Simulation summary

formula	space group	case	functional	remark	result
hcp Y	P63/mmc	Sc substituting for Y, 1 in 36	TM	doubtful: it includes the strain energy of another functional's geometry	substitution energy 0.1 eV
monoclinic MoWSSe3	P21/m	-	MACE-MPA-0+D3(BJ) (machine-learned potential)	-	bulk modulus B_0 58 GPa
Mg6ZnAl	P3m1	neutral Zn-on-Mg antisite (site 2 of 2), 72-atom cell	r²SCAN	-	average outward movement of the atoms coordinating the defect site -0.059 angstrom; largest host-atom relaxation distance 0.147 angstrom
monoclinic SnGe4Si	Pm	neutral Sn-site vacancy (V(Sn)) (next to 4 Ge), 24-atom supercell, referenced to the pure elements	r²SCAN	-	formation energy 2.4 eV
Mg2AgInS4	Cm	-	HSE	-	separation of the closest pair of atoms 2.407 angstrom
triclinic CaSb2F12	P-1	sheet, 2L	rVV10	-	cleavage energy 0.3 J m⁻²
PtSSe	P3m1	-	r²SCAN	-	electronic density of states near the Fermi level (within about 0.4 eV) 0.077 states/eV per atom
tetragonal RuTa5	P4/mmm	(110) surface, 11.3-Å-thick slab	MS-PBEl	-	electronic density of states near the Fermi level (within about 0.2 eV) 0.936 states/eV per atom
monoclinic Al3InAs2Sb2	Cm	-	r2SCAN+D3(BJ)	-	theoretical VBM–CBM gap 1.0 eV
orthorhombic CuLi5	Amm2	-	r²SCAN	-	mean atomic volume 17 Å³ per atom
double perovskite ReLa2LiO6	-	(010) surface, 11.3-Å-thick slab	r²SCAN	-	E_vac − E_VBM 4.1 eV
Y2ZrAs3	I4/mmm	(110) surface, 11.2 Å film	PET-OMAD-S (machine-learned potential)	-	E_surf 0.7 J m⁻²
orthorhombic Al3Ni2CoZrHf2	Amm2	-	SevenNet-0 (machine-learned potential)	-	bulk modulus B_0 122 GPa
monoclinic NiMn5Pd2Pt4Fe4	P2/m	-	PET-OMat-S (machine-learned potential)	not the ground state	mean atomic volume 14 Å³ per atom
orthorhombic Zr5Ge3	Fmmm	Sb at the Ge position (Sb(Ge)) (9-fold site), substitution level 1/12	GAM	-	electronic density of states near the Fermi level (within about 0.4 eV) 0.878 states/eV per atom
tetragonal Ir8Ta	I4/mmm	(110) surface, 11.6-Å-thick slab	r²SCAN	-	mean distance to the closest neighbouring atom 2.687 angstrom; film thickness measured between the outermost atomic centers 9.548 angstrom; separation of the closest pair of atoms 2.661 angstrom